Within rMS-RPBEl, orthorhombic Pb2SnS3 (space group Pmmn) (+0.5% biaxial strain in the (001) plane) is found to have an elastic strain energy of 0.454 meV per atom and an average in-plane normal stress (+ tensile, − compressive) of 0.611 GPa.

tetragonal Fe7Al (space group I4/mmm) was studied in PBEsol, where its lowest optical phonon frequency at Γ (imaginary shown as negative) equals 186.0 1/cm.